Simulation summary

Calculations on the band of the C-C stretch of CH bonded to two C and Ir (mixed with the skeletal bend at Ir bonded to two C and 9 Ir; the 3rd highest in wavenumber of 3 such; one mode per cell) at the reacting site after the step RuCp2 → Ru(C5H5)* + C5H5* on bare iridium (111) substrate (lateral cell size 1.0 nm²) with rev-vdW-DF2 (remark: the product may have lower forms) yield a ⟨d⟩ of the stretching bonds of 1.481 angstrom.

Calculations on the etch step (*Ge)2(*GeH)GeH + HCl(g) → (*Ge)2GeHCl + *GeH2 (HCl breaking the Ge-Ge dimer bond) on H-terminated Ge(100)-(2×1) (one H per dimer atom) (periodic slab with a lateral area of 1.28 nm²) with transition-state theory on r2SCAN+rVV10 (remark: this method missed its lab check on barriers; a lower path may exist) yield a log₁₀ of the surface reaction rate constant k (s⁻¹) from the adsorbed state at 25 °C of -10.4 and a log₁₀ of the surface reaction rate constant k (s⁻¹) from the adsorbed state at 250 °C of -0.7.

With LAK on r2SCAN geometries, we obtain for SiGe (F-43m) at 6.25% Mn occupancy of the Si site (1.5×10²¹ Mn atoms per cm³) (ordered alloy supercell, periodic charge-neutral doping, pristine r2SCAN lattice constants, SOC not included) (remark: not checked against measurements; its carriers are neither clearly free nor bound) a ΔE_CBM (doped minus undoped, host cores aligned) of 0.093 eV, an unfolded spectral weight of the conduction band minimum of 79 %, a proportion of the CBM wavefunction residing on Mn of 16 % and a conduction band edge spin splitting (minority minus majority) of -0.187 eV.

With RPBE//r2SCAN+rVV10, we obtain for the reaction I(g) → I(surface) on I-adsorbed Si(111) (θ = 2.6 I/nm², clean starting surface: 2×2 with adatoms and rest atoms) (lateral cell area of 1.53 nm²) (remark: r2SCAN+rVV10 missed its lab check on metals; a rebuilt layer, which a real surface needn't reach) a mean reaction energy between zero coverage and this coverage of -2.57 eV.

With G0W0@ωB97X-D3(BJ)//ωB97X-D3(BJ), we obtain for gaseous PH(iPr) (name: hydrido(isopropyl)phosphorus) (remark: not checked against measurements) an ionisation energy of occupied level 7, counted from the highest, degenerate levels grouped of 14.0 eV, an ionisation energy of occupied level 8, counted from the highest, degenerate levels grouped of 14.5 eV, an ionisation energy of occupied level 9, counted from the highest, degenerate levels grouped of 15.1 eV, an ionisation energy of occupied level 10, counted from the highest, degenerate levels grouped of 15.8 eV, an ionisation energy of occupied level 11, counted from the highest, degenerate levels grouped of 18.2 eV and an ionisation energy of occupied level 12, counted from the highest, degenerate levels grouped of 18.6 eV.

With HISS, we obtain for a Ga dangling bond (backed by two As and one O) near the interface of Al2O3 on Ga-terminated GaAs(001) (0.8 Å into the GaAs from interface 1, the upper cation-terminated (001) face of GaAs against Al2O3, total charge 0, reaction: Ga• + H2 → Ga-H + H) (remark: one path at one site in one model; not checked against measurements) a reaction energy ΔE_r with non-interacting reactants and non-interacting products of 1.29 eV.

With r2SCAN+rVV10, we obtain for the reaction Ta-O + HCl → Ta-Cl + H-O of one molecule with one Ta-O bond in Ta2O5 (amorphous) (unreacted molecule adjacent to a 2.01 Å bond picked for a low-energy TS, target Ta 5-fold coordinated by O, leaving O 3-fold by Ta at 100° and 141° to the bond) (remark: a learned potential made the glass) an interatomic distance from the attacked Ta center to the leaving-group O of 2.01 angstrom, an internuclear distance r between the attacked tantalum and the chlorine of the attacking molecule of 3.04 angstrom, a distance between the attacking molecule's chlorine and the transferring hydrogen of 1.30 angstrom and an interatomic distance between the departing O and the migrating H of 2.38 angstrom.

With HSE06 hybrid DFT, we obtain for a •N≡Ga3 dangling bond with an added F, near the interface of SiO2 on polar-face Al0.25Ga0.75N (SiO2/Al0.25Ga0.75N interface 2, nitrogen-polar (000-1) orientation of the Al0.25Ga0.75N, 1.1 Å into the Al0.25Ga0.75N) (remark: one site in one model; the site was built around H, so may be tight; a lower structure may be missing; not checked against measurements) a passivation reaction energy relative to F2 molecules, with the Fermi level at Al0.25Ga0.75N midgap (negative if exothermic) of -1.13 eV and an energy of passivation by HF with release of 1/2 H2 (exothermic if negative), Fermi level at mid-gap of Al0.25Ga0.75N of 1.77 eV.

With r2SCAN meta-GGA, we obtain for interstitial nitrogen near the Si4O5N2/Si(001) heterointerface (d = 1.5 Å into Si, interface 2, q = +1: bonded to 3 Si, q = -1: bonded to 2 Si, E_F at VBM of Si, referenced to N2 molecules) (remark: one site in one model; not checked against measurements) a formation energy of the -1 charge state of 0.42 eV.

With HSE06+D3(BJ)//r2SCAN+rVV10, we obtain for Au_2 on clean rutile TiO2(110) (lowest-energy structure found, unreacted with the surface) (remark: the same calculation in r2SCAN+rVV10 missed its lab check; depends on the slab's thickness) an island binding energy per atom with respect to well-separated adatoms (> 0 if bound) of 1.27 eV, an energy to remove one atom from the cluster as an isolated adatom of 2.55 eV and a binding energy per atom relative to free atoms (positive = bound) of 2.08 eV.

With r2SCAN with semicore states, we obtain for an O atom (bonded to 1 Ga and 2 Zn at 1.86 to 1.93 Å) in a-GaZnO (Ga:Zn = 2:1) (no defects, quench #3) (remark: such values missed their lab check; a learned potential made the glass) a ¹⁷O quadrupole coupling C_Q (eQV_zz/h) of 4.14 MHz.

With RPBE at r2SCAN's lattice, we obtain for N on O's site next to Si on Hf's site in HfZrO4 (Pc) (polar orthorhombic phase, Hf and Zr in alternate (001) planes, charge +2, at a 4-fold site of O, C1 symmetry, local vibrational mode: the highest of 4, mainly a stretch of O-N) (remark: its lab check passed, but had no case like this) a harmonic frequency of 1035 cm-1.